Computed values

crystal & space group & system & method & remark & result \\
\hline
AsFeLi & P4/nmm & neutral hydrogen interstitial, supercell of 24 atoms & PBE & doubtful & DOS within ~0.4 eV of E$_F$ 0.548 states/eV per atom; spin polarisation near the Fermi level -11.40 %; cell spin magnetic moment 3.139 μB; maximum local spin moment 1.401 μB \\
CCr$_2$Mo$_2$N$_3$ & P3m1 & - & PBE & - & DOS within ~0.4 eV of E$_F$ 0.517 states/eV per atom \\
NZr & P6$_3$/mmc & - & LDA & - & DOS within ~0.4 eV of E$_F$ 0.300 states/eV per atom \\
CHf$_2$N$_2$Zr & I4mm & titanium replacing hafnium (next to 1 C and 5 N), 10% Ti doping & r2SCAN & - & DOS within ~0.4 eV of E$_F$ 0.239 states/eV per atom \\
Sr3Ca5 & I4/mmm & - & PBEsol & - & DOS within ~0.4 eV of E$_F$ 1.235 states/eV per atom \\
GaHf$_5$Sn$_3$ & P6$_3$/mcm & - & PBE & - & DOS within ~0.4 eV of E$_F$ 0.546 states/eV per atom \\
NbS$_4$Se$_2$W$_2$ & Cm & aluminum replacing tungsten (next to 3 S and 3 Se), 25% Al doping & optB88-vdW & - & DOS within ~0.4 eV of E$_F$ 0.399 states/eV per atom \\
CGeSi$_2$ & P6$_3$mc & nitrogen replacing carbon, substitution level 1/8 & r2SCAN & - & DOS within ~0.4 eV of E$_F$ 0.160 states/eV per atom \\
Ni$_2$Pd$_3$PtSi$_3$ & Amm2 & - & PBE & - & DOS within ~0.4 eV of E$_F$ 0.225 states/eV per atom \\
Al$_8$CaSrZr$_2$ & R3m & - & r2SCAN & - & DOS within ~0.4 eV of E$_F$ 0.439 states/eV per atom \\
tetragonal Si$_2$W & I4/mmm & biaxially strained by -2.4% in the (001) plane & PBE & - & DOS within ~0.4 eV of E$_F$ 0.152 states/eV per atom \\
C$_2$N$_3$Nb$_3$Zr$_2$ & Cm & - & r2SCAN & - & DOS within ~0.4 eV of E$_F$ 0.318 states/eV per atom \\
MoTe$_2$ & - & neutral missing tellurium atom (site 2 of 2) in a sheet, supercell of 36 atoms & PBE & - & DOS within ~0.4 eV of E$_F$ 0.319 states/eV per atom \\
half-Heusler MnNiSb & - & neutral missing nickel atom, supercell of 24 atoms & PBE & - & DOS within ~0.4 eV of E$_F$ 0.354 states/eV per atom; spin polarisation near the Fermi level 48.29 %; cell spin magnetic moment 32.02 μB; maximum local spin moment 3.755 μB \\
Os & P6$_3$/mmc & biaxially strained by +1.5% in the (0001) plane & WC & - & DOS within ~0.4 eV of E$_F$ 0.608 states/eV per atom \\
CHf$_5$N$_5$Zr & P1 & phosphorus replacing carbon, substitution level 1/4 & PBEsol & - & DOS within ~0.4 eV of E$_F$ 0.298 states/eV per atom \\